DFT results

We ran r²SCAN+rVV10 on Bi$_4$Ba$_3$Li$_4$ (Immm) and found that its average volume per atom is 30.1 Å3/atom.
When Fe$_2$Ca$_3$Si$_4$O$_{14}$ (C2/c) is calculated with HSE06, the calculated lowest direct bandgap is 3.30 eV.
When TlBe2NpCl8 (R-3) is calculated with r²SCAN+rVV10, the unsigned on-site spin magnetic moment (Np, w/ SOC) is 3.57 μ_B and the total spin magnetization with SOC is 3.88 μB per formula unit.
We ran r2SCAN on ZnNi$_3$Si$_5$ (C2/c) and found that its λ at the reflectance dip is 640 nm and its minimum reflectance of the dip is 32 %.
We ran r2SCAN on Sc6SbAs2P3 (C2/m) and found that its elastic stiffness constant C$_{44}$ is 82.4 GPa, its elastic stiffness constant C$_{55}$ is 52.0 GPa, its elastic stiffness constant C$_{66}$ is 49.3 GPa, its elastic stiffness constant C$_{15}$ is 15.4 GPa, its elastic stiffness constant C$_{25}$ is -8.5 GPa and its elastic stiffness constant C$_{35}$ is -8.0 GPa.
When InBi$_2$TlO$_6$ (R3) is calculated with r2SCAN, the electron effective mass in the ab plane is 4.2 m₀ and the electron effective mass along c is 1.2 m₀.
We ran r2SCAN on Ra$_4$RbF$_{10}$ (I4/mmm) and found that its average volume per atom is 21.9 Å3/atom.
We ran r2SCAN on ZnAuNb (I4mm) and found that its unscreened Drude plasma energy is 5.30 eV, its smallest principal value of unscreened ħω_p is 4.34 eV, its energy of the lowest-lying plasmon is 14.04 eV, its −ε′/ε″ (633 nm) is 0.04, its solar absorptance of an opaque sample is 40 % and its daylight transmittance of a 10 nm film is 26 %.